First-principles data

CaMg5Ag2 (space group Immm) was studied in r²SCAN, where its colour CIELAB (L*) equals 91, its colour CIELAB (a*) equals 1, its colour CIELAB (b*) equals 1 and its colour CIELAB (C*) equals 2.